Computed values

GeSbTe3 (space group R-3) by rVV10 → density ρ 5.690 g/cm³, average distance from each atom to its closest neighbor 2.722 angstrom, unit-cell parameter a 7.436 angstrom, length of lattice vector c 21.11 angstrom, mean distance between the Te site and its first-shell neighbors 2.660 angstrom
AsLi2PZn2 (space group Cm), [100] axis strained by +2.4%, remaining dimensions unchanged by DFT-r2SCAN → lowest zone-center optical phonon frequency (negative if imaginary) 88.09 1/cm, mean high-frequency relative permittivity 10.75, static refractive index n(0) averaged over directions 3.279
CdMgO2 (space group R3m) by DFT (LDA) → calculated VBM–CBM gap 0.71 eV
Pd5Rh (space group P4/mmm), -3% biaxial strain in (100), no Poisson relaxation by DFT-PBEsol (remark: without LO-TO splitting) → highest phonon wavenumber at q = 0 (without LO–TO splitting) 269 1/cm
TiRu2AgAl2 (space group Cmmm) by optB88-vdW (remark: doubtful: it includes the strain energy of another functional's geometry) → heat of formation -0.45 eV/atom
As3Ga3InN (space group Pm), uniaxial [001] strain of +2.4% by DFT-r2SCAN → lowest zone-center optical phonon frequency (negative if imaginary) 59.30 1/cm
HfWPt4 (space group Pmmm) by DFT-PBEsol → density ρ 20.18 g/cm³, average distance from each atom to its closest neighbor 2.761 angstrom, unit-cell parameter a 2.854 angstrom, b lattice parameter 3.874 angstrom, length of lattice vector c 8.504 angstrom, average distance from the W site to its 12 nearest neighbors 2.783 angstrom
La2NiZn (space group Amm2), at 3 GPa by rVV10 → average DOS within approximately ±0.2 eV of the Fermi level 1.046 states/eV per atom, average Fermi velocity 2.527 10⁵ m/s